Simulation summary

Q: What does hybrid DFT (HSE06) give for PdCoIn2 (Fm-3m)?
A: The atomic volume is 17.1 Å³/atom.

Task: estimate the hybrid DFT (HSE06) result for YAl (Cmcm) (remark: doubtful: it relaxed to a cell whose proportions differ from the given one's by over 8%).
Answer: atomic volume 25.0 Å³/atom